Within r²SCAN on HSE06 geometries, the hafnium-nitrogen pair (Hf_La–N_O) in hexagonal lanthanum sesquioxide (P-3m1, trigonal) (charge +1, spin 1/2, on the O site with 6 La at a mean 2.73 Å, about C1 symmetry, nucleus: La with 6 O at 2.36 to 2.71 Å and 1 N at 2.75 Å, 2.75 Å from the atom with the most spin) (remark: this charge is never the stable one; the isotropic part lacks core polarization) is found to have an A_iso(¹³⁹La) of -12.9 MHz and a lanthanum-139 axial hyperfine parameter b (with A∥ = a + 2b) of 1.96 MHz.